Tl2YLaTe3S in Pm, no. 6 by RS-DDH → calculated electronic band gap 1.7 eV
Au2Sr2SSeF2 in P4mm, no. 99 by PBEsol0+SOC → calculated electronic band gap 1.9 eV
MoF3 in R-3c, no. 167 by GW (G₀W₀@r2SCAN) (remark: not the ground state) → calculated electronic band gap 4.4 eV
FeCoPt2Ni4 in C222 by PBEsol+DMFT → calculated electronic band gap 0.0 eV